DFT results

- amorphous SiO2 with 4.1 OH per nm², reaction [C5H7O2]* + MoF6 → F* + [C5H7O2]MoF5* at a full inhibitor layer of acetylacetone (enol) (bound by Hacac → C5H7O2* + H*; 0.7 per nm²), 1.45 nm² cell, gas at 10 Pa: transition-state theory on HSE06-D3(BJ)//r2SCAN+rVV10 (remark: not checked against measurements; an unconfirmed saddle; one patch of a glass that a learned potential made; the slab has a lower form; with estimated vibrations) log10 of the rate constant of the reaction from the adsorbed state in s⁻¹ (400 °C) 3.3